{"formula": "interstitial O near the interface of amorphous Al2O3 on amorphous InGaZnO4", "case": "4.4 Å into the amorphous InGaZnO4 from interface 1, bonded to 2 O at charge +2, bonded to 2 Ga + 1 Zn at charge -2", "xc": "HSE06 hybrid DFT", "remark": "one site in one model; a metastable level; includes a wider rearrangement of the stack; the defect moves or rebonds away from this site; not converged with the cell's size; this method missed its lab check", "E_t − E_v (-1/-2), a-InGaZnO4 [eV]": 1.52, "energy from the -1/-2 transition level up to the amorphous InGaZnO4 CBM [eV]": 1.11, "E_t − E_v (-1/-2), a-Al2O3 [eV]": 1.10, "energy from the -1/-2 transition level up to the amorphous Al2O3 CBM [eV]": 4.33}
{"formula": "V_O + NH complex near the a-SiO2/a-InGaZnO4 interface", "case": "0.3 Å from interface 1 on the amorphous SiO2 side", "xc": "r2SCAN meta-GGA", "remark": "one site in one model; the passivant doesn't stay bonded at the defect; includes a wider rearrangement of the stack; the same calculation in HSE06 missed its lab check", "E_t − E_v (+3/+2), a-InGaZnO4 [eV]": 0.37, "E_t − E_v (+2/0), a-InGaZnO4 [eV]": 0.84}